Calculated properties

According to RPBE//r2SCAN+rVV10, the reaction O-Mg(C5H5)* + H2O → O-Mg(OH)* + CpH (co-reactant's ligand exchange; following O-H* + MgCp2 → O-Mg(C5H5)* + CpH; the grafted Mg is bonded to one O and one OH of the surface) on alpha-cristobalite SiO2 (101) surface, single silanol coverage 4.9 /nm² (1.63 nm² slab cell) (remark: r2SCAN+rVV10 missed its lab check on barriers) has an activation energy with respect to the adsorbed reactant of 0.46 eV, an ETS − E(separated reactants) of -0.02 eV, a reverse barrier from the adsorbed products of 0.45 eV and an energetic span of the reaction path, desorption included (largest rise from any state to a later one) of 0.46 eV.

At the HSE06 level, nitrogen substituting for oxygen in amorphous InGaZnO4 generated with a cooling rate of 3 K/ps (remark: a learned potential made the glass; not checked against measurements, and a related check on crystals missed) shows an O vacancy filling energy standard deviation across sites (½N2 as the source, initial charge 0, final charge -1, Fermi energy at the CBM) of 0.51 eV and an O vacancy filling energy standard deviation across sites (½N2 as the source, initial charge +2, final charge -1, Fermi energy at the CBM) of 1.10 eV.

At the r2SCAN level, a Zn atom (bonded to 4 O; 2.66 Å from the defect) at interstitial H (charge +1; as a hydroxyl; nearest metals Zn at 2.6 Å, Zn at 2.7 Å, Zn at 2.8 Å, Zn at 3.0 Å and Zn at 3.0 Å) in amorphous ternary oxide containing gallium and zinc in a mole ratio of 1 to 5 (remark: not checked against measurements; a learned potential made the glass; includes a lasting rearrangement of the glass; without the cell's charged background, about 0.2 eV higher per unit of positive charge; with the core hole its sign may differ) shows a Zn 1s BE shift (initial state only) vs. mean Zn BE of the defect-free film of -0.55 eV and an initial-state chemical shift of the Zn 1s XPS binding energy from the same atom's defect-free value of 0.05 eV.

At the HISS level, oxygen vacancy near the a-SiO2/a-InGaZnO4 interface (1.3 Å into the amorphous SiO2 from interface 2, total charge +1, reaction: among the atoms of Si-H-Si, a step that breaks In-O, Zn-O, Zn-O, O-Si and Si-H and forms In-O, Zn-O, Si-Si and O-H) (remark: one path at one site in one model; a more direct path may be much lower; an end point may not be fully relaxed; more than one step, with one saddle converged; not checked against measurements) shows an Ea (forward) of 3.60 eV.

According to DD-PBE0, self-trapped holes (a peroxide at charge +2) in amorphous In-Ga oxide (In:Ga = 1:1) (on atoms within a few Å of an O site at the top of the valence band, originally bonded to Ga at 1.88 Å, In at 2.06 Å, In at 2.08 Å) (remark: a learned potential made the glass; not checked against measurements, and a related check on crystals missed; one site in one model) has a (2+/0) level's depth below the conduction band minimum of 2.11 eV and a (2+/0) level relative to the valence band maximum of 1.40 eV.

According to PBEsol, the band of the antisymmetric deformation of CH3 bonded to O (6 modes per cell) at the reacting site after the step O-H* + Hf(OMe)4 → O-Hf(OMe)3* + MeOH on hydroxyl-terminated α-Al2O3(0001) (15.3 μ-OH/nm²) (lateral cell size 1.4 nm²) (remark: such values missed their lab check in r2SCAN+rVV10; the product may have lower forms) has an intensity-weighted band center in the harmonic approximation of 1421 cm⁻¹.

According to ωB97M-V//ωB97X-D3(BJ), SiHBr⁺ → SiH⁺ + Br (gas phase) (remark: not checked against measurements) has a reaction energy for dissociation at 0 K of 2.47 eV.

At the HSE06 on r2SCAN+rVV10 geometries level, a freestanding ZrO2 membrane with (010) faces and 6 cation layers, derived from the polar oIII polymorph (Pca2_1) (polarization axis c, lattice free to relax in plane, areas based on the as-cleaved geometry, adsorbate-free) (remark: this method missed its lab check; the k-mesh can miss a band edge) shows a bulk-referenced ionization potential (average of the two surfaces) of 8.53 eV.

At the PBEsol level, the band of the skeletal bend at Ru bonded to C and 9 Ru (mixed with the skeletal bend at CH2 bonded to C and three Ru; antisymmetric Ru-C stretch of CH2 bonded to C and three Ru; one mode per cell) at the reacting site before the step Et* + H* → C2H6 (earlier: C2H6 dissociates at a bond to H) on adsorbate-free Ru(0001) (lateral cell size 1.0 nm²) (remark: not checked against measurements) shows an infrared intensity per cell for polarization perpendicular to the surface of 0.0 km/mol.

At the ωB97M-V//ωB97X-D3(BJ) level, the gas-phase dissociative electron attachment e⁻ + NiCp(OH) → NiCp + OH⁻ (remark: not checked against measurements) shows a thermochemical threshold at 0 K of 2.24 eV.

At the RPBE ΔSCF on r2SCAN+rVV10 geometries level, a Cl atom (bonded to Si, and to Ru of the surface; one of 2 alike) of intact adsorbed SiH2Cl2 on clean (110)-oriented RuAl surface (coverage = 1.00/nm2) (remark: not checked against measurements; at best metastable, as a reacted form is lower) shows a BE(Cl 2p3/2) + Φ(adsorbate-free surface) − BE(Cl 2p3/2, Cl bonded to Si in SiH2Cl2 gas) of -1.24 eV.

At the rev-vdW-DF2 level, the band of the symmetric Si-H stretch of SiH3 bonded to Si (one mode per cell) at the reacting site after the step SiH4(g) → SiH3* + H* (at the two atoms of one dimer (bare Si and bare Si)) on Si(001)-2×1 surface without adsorbates (lateral cell size 2.4 nm²) (remark: the product may have lower forms) shows an average length of the bonds undergoing the stretching vibration of 1.498 Å.

According to a collision-limit estimate on PBE0-D3(BJ), the gas-phase reaction As(CF3)3 → As(CF3)2 + CF3 (remark: not checked against measurements) has an upper limit of log10 k∞ (k∞ in s⁻¹) at 200 °C of -6.4, an upper limit of log10 k∞ (k∞ in s⁻¹) at 300 °C of -1.8 and an upper limit of log10 k∞ (k∞ in s⁻¹) at 400 °C of 1.5.

According to DD-PBE0, amorphous indium zinc oxide (In:Zn = 2:1 in atomic ratio) with interstitial oxygen (at a site where it rests at charge 0 as a peroxide ion, with O bonded to In at 2.26 Å, In at 2.31 Å, In at 2.34 Å, and O bonded to In at 2.22 Å, In at 2.33 Å, Zn at 2.47 Å) (remark: a learned potential made the glass; not checked against measurements, and a related check on crystals missed; a single hole may be bound too weakly; one site in one model) has a (0/-) level's depth below the conduction band minimum of 0.50 eV, a (-/2-) level's depth below the conduction band minimum of 1.32 eV, a (0/-) level relative to the valence band maximum of 2.11 eV and a (-/2-) level relative to the valence band maximum of 1.30 eV.

According to r2SCAN, an O atom (bonded to 3 In and 1 Zn; 3.36 Å from the defect) at an O vacancy (charge 0; the missing O was bonded to 1 In and 2 Ga; nearest metals In at 1.4 Å, Ga at 2.0 Å, Ga at 2.5 Å, Zn at 3.5 Å and Ga at 3.5 Å) in amorphous InGaZnO_x (In/Ga/Zn molar ratio 2/3/1) (remark: not checked against measurements; a learned potential made the glass; with the core hole its sign may differ) has an O 1s BE shift (initial state only) vs. mean O BE of the defect-free film of 0.34 eV and an initial-state chemical shift of the O 1s XPS binding energy from the same atom's defect-free value of -0.22 eV.

At the r2SCAN+rVV10 level, germanium-doped phosphorene, germanium on the phosphorus site, free-standing monolayer (remark: not checked against measurements) shows a formation energy when neutral (from diamond-structure Ge and black P) of 0.91 eV and a formation energy when neutral (with P from the monolayer itself and the rest from the elements) of 1.00 eV.

At the r2SCAN+rVV10//rev-vdW-DF2 level, adsorbed H atom on O-precovered Rh(111), O precoverage 7.9 × 10¹⁴ cm⁻² (simulation cell of 1.01 nm² in the surface plane) (remark: the same calculation in rev-vdW-DF2 missed its lab check on clean surfaces; the search may have missed a lower arrangement of the layer; the slab's lower magnetic state isn't used) shows an E_f [reference species: H2(g)] of -0.32 eV and a weakening of adsorption relative to the clean surface (positive if weaker) of 0.32 eV.

According to transition-state theory on optB88-vdW//r2SCAN+rVV10, the reaction [O]* + Ru(tmm)(CO)3 → [O]Ru(tmm)(CO)2* + CO (Ru(tmm)(CO)3 = tricarbonyl(trimethylenemethane)ruthenium) at a full inhibitor layer of acetic acid (bound by AcOH → C2H3O* + O* + ½ H2; 3.9 per nm²) on bare Mo(110) (1.54 nm² cell, gas at 10 Pa) (remark: not checked against measurements; from a constrained structure, not a true saddle; the separated products may be too high; the top may be a constrained point on the way into the layer; with estimated vibrations) has a log10 of the site-normalised net rate (s⁻¹) at 150 °C, parallel reactions not considered of -12.3, a log10 of the site-normalised net rate (s⁻¹) at 250 °C, parallel reactions not considered of -10.5 and a log10 of the site-normalised net rate (s⁻¹) at 350 °C, parallel reactions not considered of -9.2.

At the r2SCAN+rVV10 level, Ta(NMe2)5 adsorbed on bare W(110) (associative (non-dissociative) adsorption at 0.88 nm⁻²) (remark: partly dissociated, with a bond stretched by over 18%; at best metastable, as a reacted form is lower in r2SCAN+rVV10) shows a substrate deformation energy E_def,sub of 0.61 eV, a ΔE_def of the adsorbate of 4.50 eV, an interaction energy of the strained adsorbate and surface in the distortion/interaction analysis of -7.69 eV and a change in nonlocal dispersion energy on adsorption of -1.73 eV.

According to LC-ωPBE-D3(BJ)/SMD//B3LYP-D4, the aqueous cleavage of the Si-O bond of SiF-O at a corner of the cage Si4O6, whose other corners bear H (a cluster model of SiO2) by F⁻ (extra explicit waters: 3, etchant: 1 M, mechanism: associative) (remark: this method missed its lab check; in ωB97M-V/SMD it lies below a neighboring minimum, so is no barrier from that side) has a first transition-state free energy referenced to the reactants at infinite separation (silicon–fluorine bond formation, 25 °C) of 40.0 kJ/mol.

At the r2SCAN+rVV10 level, wurtzite ZnS containing 16.7 at.% calcium relative to total cations (stress-free, Zn40Ca8S48 SQS supercell, one configuration) shows an average Born dynamical charge of Zn transverse to the c axis of 1.96 e, an average Born effective charge of Zn along the c axis of 2.01 e, an average Born dynamical charge of Ca transverse to the c axis of 2.15 e, an average Born effective charge of Ca along the c axis of 2.36 e, an average Born dynamical charge of S transverse to the c axis of -1.99 e and an average Born effective charge of S along the c axis of -2.07 e.

At the CCSD(T)//PBE0-D3(BJ) level, the gas-phase reaction Sc(MeCp)3 + HF → Sc(MeCp)2F + MeCpH (remark: not checked against measurements) shows an enthalpy of reaction at 298 K of -101.2 kJ/mol.

At the r2SCAN level, a Zn atom (neighbours O at 2.01, 2.01 and 2.13 Å; nearest metal Ga at 2.68 Å; 3.33 Å from the defect) at an O vacancy holding one H (charge 0; as H on metal; the missing O was bonded to 2 Ga and 2 Zn; nearest metals Ga at 1.8 Å, Zn at 2.6 Å, Zn at 2.8 Å, Zn at 3.3 Å and Ga at 3.4 Å) in amorphous Ga-Zn oxide (Ga:Zn = 1:2) (remark: not checked against measurements; a learned potential made the glass; the isotropic part lacks core polarization; this form is never the stable one in HSE06) shows an a_iso(⁶⁷Zn) of 254 MHz, a ⁶⁷Zn hyperfine coupling Axx (smallest-magnitude principal value) of 242 MHz, a principal value of A(⁶⁷Zn) with the second-largest magnitude of 246 MHz and a principal ⁶⁷Zn HFCC (largest in magnitude) of 274 MHz.

At the a collision-limit estimate on r2SCAN-D4//PBE0-D3(BJ) with Lindemann falloff level, the gas-phase reaction Ru(EtCp)2 → Ru(EtCp) + EtCp (remark: not checked against measurements) shows a log10(k_max / s⁻¹) at 300 °C in 100 Pa N2, with k_max an upper bound on the rate constant of -29.4.